Calculated properties

[HSE06] Ca2CoO3 [P-3m1, no. 164], on the lattice of Ca2MnO3: highest spin moment of any atom = 2.735 Bohr magnetons
[r²SCAN] CuF6MgNa [P312, no. 149]: highest spin moment of any atom = 1.228 Bohr magnetons
[r²SCAN] As2CuMn2O8 [P-1, no. 2], on the lattice of CuZn2As2O8: highest spin moment of any atom = 4.270 Bohr magnetons
[BLYP] Cl6NiPt [R-3, no. 148]: highest spin moment of any atom = 1.330 Bohr magnetons